[HSE06 hybrid DFT] orthorhombic Ag₂CdSnS₄ (space group Pmn2₁): calculated band gap = 1.49 eV